DFT-HSE06 predicts that Ca6N3IBr2 [P-3m1] has a calculated band gap of 3.40 eV.